DFT results

Task: estimate the GGA-PBEsol result for Ti2Nb3Ru5 (P4/mmm) (at 10 GPa).
Answer: density of states within about 0.2 eV of the Fermi energy 0.876 states/eV per atom

Task: estimate the mTASK result for SrSnO3 (Imma) (+3.6% [010] uniaxial strain, lateral dimensions fixed) (remark: doubtful).
Answer: directionally averaged hole effective mass (harmonic mean) 1.683 m₀

Q: What does BEEF-vdW give for TaSn3SSe7 (P3m1) ((0001) biaxial strain, ε = +0.5%)?
A: The density of states within about 0.4 eV of the Fermi energy is 0.251 states/eV per atom, the elastic strain energy is 0.491 meV atom⁻¹ and the direction-averaged in-plane stress σ_ip (positive for tension) is 0.556 GPa.

Q: What does GGA-PBEsol give for CoPtNi2Ag4 (I4mm)?
A: The calculated band gap is 0.00 eV.